Within PBEsol (partly with r²SCAN force constants) + T-matrix, interstitial Cr in diamond cubic Si [Fd-3m] (charge +1, 5 unpaired electrons) (remark: not checked against measurements; leaves out scattering by the defect's spin or reorientation) is found to have a lowest resonant phonon-scattering frequency (sharp or broad, from the scattering phase shifts) of 6.3 THz.
Interstitial B (Bᵢ) in 4H-silicon carbide (4H polytype, charge +1) was studied in HSE06 (partly with r²SCAN force constants) + T-matrix (remark: not checked against measurements; the defect's scattering is probably a little low; a charged defect's resonance can depend on the cell's size; from a small supercell, whose images affect the defect strongly), where its lowest resonant phonon-scattering frequency (sharp or broad, from the scattering phase shifts) equals 7.1 THz.
Pb at the Al position (Pb_Al) in wurtzite aluminum nitride [P6₃mc, hexagonal] (charge +1) was studied in HSE06 (partly with r²SCAN force constants) + T-matrix (remark: not checked against measurements; the defect's scattering is probably a little low; a charged defect's resonance can depend on the cell's size; from a small supercell, whose images affect the defect strongly), where its lowest resonant phonon-scattering frequency (sharp or broad, from the scattering phase shifts) equals 3.1 THz.